DFT results

Within r2SCANh, tetragonal Bi3In5O12 in I41cd, #110 (NM calculation) is found to have an average volume per atom of 14.8 Å³ per atom.

Within DFT-r2SCAN, Al2Te3 in Cc is found to have an average volume per atom of 32.7 Å³ per atom.